First-principles data

Calculations on an In atom (bonded to 5 O; 2.64 Å from the defect) at an O vacancy holding two H (charge +2; as one H on metal and a hydroxyl; the missing O was bonded to 2 Ga and 1 Zn; nearest metals Ga at 2.0 Å, Zn at 2.1 Å, Ga at 2.5 Å, Ga at 3.1 Å and In at 3.4 Å) in a-InGaZnO₄ with r2SCAN meta-GGA (remark: such values missed their lab check, which had only other elements; a learned potential made the glass) yield a quadrupole coupling C_Q of ¹¹⁵In of 204 MHz and a field-gradient asymmetry η of 0.14.
Calculations on an In atom (bonded to 5 O; to 6 O without the defect; 2.36 Å from the defect) at an O vacancy (charge +2; the missing O was bonded to 3 In; nearest metals In at 2.2 Å, In at 2.4 Å, In at 2.6 Å, In at 3.2 Å and In at 3.6 Å) in a-In₂O₃ with r2SCAN meta-GGA (remark: such values missed their lab check, which had only other elements; a learned potential made the glass) yield a quadrupole coupling C_Q of ¹¹⁵In of -236 MHz and a field-gradient asymmetry η of 0.83.